Calculated properties

crystal & system & method & remark & result \\
\hline
amorphous In-Zn-O with In:Zn = 5:1 & In atom (neighbours O at 2.07, 2.13, 2.18 and 2.19 Å; H at 1.85 Å; nearest metal In at 3.15 Å; 1.85 Å from the defect) at an O vacancy holding two H (charge 0; as two H on metals; the missing O was bonded to 3 In; nearest metals In at 2.0 Å, In at 2.1 Å, In at 2.2 Å, In at 3.3 Å and Zn at 3.3 Å) & LAK on r²SCAN geometries & such values missed their lab check, which had only other elements; a learned potential made the glass & ¹¹⁵In quadrupole coupling C_Q (eQV_zz/h) 136 MHz; quadrupolar asymmetry 0.78 \\
amorphous In-Zn oxide (In:Zn = 2:1) & In atom (bonded to 5 O; 3.64 Å from the defect) at interstitial H (charge +1; as a hydroxyl; nearest metals Zn at 2.3 Å, In at 2.6 Å, In at 2.7 Å, In at 2.8 Å and In at 3.0 Å) & HSE06 on r²SCAN geometries & such values missed their lab check, which had only other elements; a learned potential made the glass & ¹¹⁵In quadrupole coupling C_Q (eQV_zz/h) 189 MHz \\
amorphous In-Ga-Zn-O (In:Ga:Zn = 3:2:1) & In atom (bonded to 6 O; 3.52 Å from the defect) at interstitial H (charge +1; as a hydroxyl; nearest metals Zn at 2.4 Å, In at 2.6 Å, Zn at 2.8 Å, Ga at 3.2 Å and Ga at 3.4 Å) & r²SCAN & such values missed their lab check, which had only other elements; a learned potential made the glass & ¹¹⁵In quadrupole coupling C_Q (eQV_zz/h) 176 MHz; quadrupolar asymmetry 0.65 \\
amorphous In-Ga-Zn-O (In:Ga:Zn = 2:3:1) & In atom (bonded to 6 O; 2.61 Å from the defect) at interstitial H (charge -1; as a hydroxyl; nearest metals Ga at 2.5 Å, In at 2.6 Å, In at 2.7 Å, In at 3.0 Å and In at 3.2 Å) & HSE06 on r²SCAN geometries & such values missed their lab check, which had only other elements; a learned potential made the glass; it may ionize in a larger cell; metals trap two of the electrons, and in HSE06 such forms are almost never as stable as charge +1 & ¹¹⁵In quadrupole coupling C_Q (eQV_zz/h) -117 MHz \\
amorphous In-Ga-O with In:Ga = 2:1 & In atom (bonded to 4 O and 1 H; to 5 O without the defect; 1.95 Å from the defect) at an O vacancy holding one H (charge +1; as H on metal; the missing O was bonded to 2 In and 1 Ga; nearest metals Ga at 2.0 Å, In at 2.1 Å, In at 2.2 Å, In at 3.4 Å and In at 3.6 Å) & r²SCAN & such values missed their lab check, which had only other elements; a learned potential made the glass; includes a lasting rearrangement of the glass & ¹¹⁵In quadrupole coupling C_Q (eQV_zz/h) -136 MHz; quadrupolar asymmetry 0.30 \\